Simulation summary

Crystal, Symmetry, Functional, Lowest ω_opt(Γ) (< 0 if imaginary) [cm⁻¹]
Mn4LaCaGe4, No. 123, PET-OMat-S (machine-learned potential), 84.36